Computed values

According to DFT (r2SCAN), interstitial Mg ($\mathrm{Mg_{i}}$) in ferroelectric NbLiO$_3$ has a nearest-neighbor Mg-O distance (charge state +1) of 2.01 angstrom.